Computed values

## Zn2InAl2GaO8 in No. 8
DFT-PBE results
density: 5.316 g/cm³
mean distance to the nearest neighbour: 1.944 Å
lattice constant a: 17.36 Å
lattice constant b: 3.214 Å
lattice constant c: 5.606 Å
β of the conventional cell: 96.48 °

## Ge3Si3N8 in C2, O substituting for N (site 1 of 4), 6.25% O
DFT-PBEsol results
remark: doubtful
net spin moment of the cell: 1 μB